Compound & Case & Method & Remark & Result \\
\hline
diamond(100)-(2×1) surface whose dimer atoms each carry one H & etch step F2(g) → 2 F (near the surface, with no covalent bond to it), with none of the surface's bonds parted, where those two aren't free atoms, but lie 2.0 Å apart as the molecule's anion (the first reaction of F2 near the C-C back bond of (*C)2(*CH)CH), 1.01 nm² cell & RPBE//r2SCAN+rVV10 & not checked against measurements; the gas has taken charge in one state, which semilocal DFT tends to put too low & reaction energy relative to the separated reactants -0.27 eV \\
reaction N$_2$O* → N$_2$* + O* on Ru(0001) precovered with 1.3 hfac per nm² & 1.59 nm² cell, hfac: hexafluoroacetylacetonate & optB88-vdW//rev-vdW-DF2 & not checked against measurements & energy change of the surface reaction, each species adsorbed on its own -3.13 eV \\
elementary step RuHCl₃* + H* → RuCl₃* + H₂* on Al/Ru-terminated RuAl(110) & - & optB88-vdW//rev-vdW-DF2 & this method puts whole depositions too far uphill & energy change of the surface reaction, each species adsorbed on its own 0.72 eV \\
α-cristobalite SiO$_2$(101) at a hydroxyl coverage of 4.9 nm⁻² (one OH per silanol Si) & reaction O-GaMe2* + glycol → O-GaMe(OCH2CH2OH)* + CH4 (co-reactant's ligand exchange; following O-H* + GaMe3 → O-GaMe2* + CH4; the grafted Ga is bonded to one O and one OH of the surface), 1.63 nm² cell & rev-vdW-DF2//r2SCAN+rVV10 & not checked against measurements & E(separated products) − E(separated reactants) -0.78 eV; E$_{rxn}$ at the preferred site among those considered (non-interacting reactants to non-interacting products) -1.48 eV; net energy change for adsorption plus surface reaction, starting from separated reactants and excluding product desorption -0.97 eV; energy of desorption of the volatile reaction product 0.20 eV \\
hydroxylated wurtzite ZnO(0001) with 5.6 bridging OH/nm² & reaction OH* + H2S → SH* + H2O (surface group's replacement), 1.08 nm² cell & rev-vdW-DF2//r2SCAN+rVV10 & not checked against measurements; the polar slab has an unscreened field; the product isn't quite the equation's & E$_{rxn}$ with the gaseous product still adsorbed, relative to the separated reactants -1.71 eV \\
splitting of surface-bound MoO$_2$I$_2$ into surface-bound MoOI$_2$ and one oxygen adatom on the molybdenum/silicon-terminated (110) face of tetragonal MoSi$_2$ & - & rev-vdW-DF2 & this method puts whole depositions too far uphill & energy change of the surface reaction, each species adsorbed on its own -0.31 eV \\
the reaction CH2NH2* → CHNH2* + H* on Al-terminated Ni2Al3(10-11) & - & optB88-vdW//rev-vdW-DF2 & not checked against measurements & energy change of the surface reaction, each species adsorbed on its own 0.32 eV \\
otherwise clean Si(001)(2×1) & reaction SnCl3* → SnCl2* + Cl* (decomposition of an adsorbed fragment; the group's Cl moves to a surface Si atom that is three or more bonds from its site, and its Sn atom bonds to a surface Si atom that is three or more bonds from its site) at neighbouring atoms of two dimers in one row (Si-SnCl3 and Si-Cl), 2.36 nm² cell & r2SCAN+rVV10 & not checked against measurements; a state with two lone dangling bonds may have a lower, spin-polarized form; the surface rearranged as it relaxed & reaction energy -0.10 eV \\
bond-breaking step that turns adsorbed SiCl$_3$F into adsorbed SiCl$_3$ plus fluorine adatom on Co/Si-terminated CoSi$_2$(110) & - & RPBE//rev-vdW-DF2 & not checked against measurements & energy change of the surface reaction, each species adsorbed on its own -0.25 eV \\
dissociation of adsorbed N$_2$H$_4$ into 2 adsorbed NH$_2$ on Ir(111) at a F precoverage of 7.8 nm⁻² & 1.03 nm² cell & RPBE//rev-vdW-DF2 & not checked against measurements & energy change of the surface reaction, each species adsorbed on its own -0.14 eV \\
Co(0001) whose terrace holds 1.2 F atoms per nm² & etch step *Co + *F → CoF(g) (the Co is an adatom, and takes F from the terrace), 0.84 nm² cell & r2SCAN+rVV10 & not checked against measurements & reaction energy with the adsorbed products as the final state 0.01 eV \\
non-crystalline SiCN hydrogenated to 21 at.% H (cell formula Si$_{46}$N$_{32}$C$_{26}$H$_{28}$) & reaction Si-C + HCl → Si-Cl + H-C of one molecule with one Si-C bond, at one 1.92 Å bond picked as typical, with the attacked Si bonded to 1 H, 1 N and 2 C, and the leaving C to 4 Si at angles of 97°, 111° and 119° to the bond & r2SCAN+rVV10 & this method missed its lab check on reaction energies; the glass is a bond-switching model; this glass's gap and easiest reactions may be those of defects; the molecule splits at another bond first & energy of reaction from the separated gas molecule and glass, negative when energetically favored 0.19 eV \\